Simulation summary

clean (100)-oriented MgO surface, N atom (bonded to 2 C and Hf) of intact adsorbed Hf(NEtMe)4, θ = 0.71 nm⁻² | HSE06 ΔSCF on r²SCAN+rVV10 geometries (remark: not checked against measurements) | XPS chemical shift of N 1s referenced to N bonded to 2 C and one Hf in TEMAHf vapor -1.07 eV
indium zinc oxide (amorphous, 1 In per 5 Zn), O atom (bonded to 4 Zn; 3.16 Å from the defect) at an O vacancy holding one H (charge +1; as H on metal; the missing O was bonded to 4 Zn; nearest metals Zn at 1.9 Å, Zn at 2.0 Å, Zn at 2.1 Å, Zn at 2.1 Å and Zn at 3.5 Å) | DFT (r2SCAN) (remark: such values missed their lab check; a learned potential made the glass) | ¹⁷O QCC (C_Q) -2.09 MHz | quadrupolar asymmetry parameter ηQ 0.33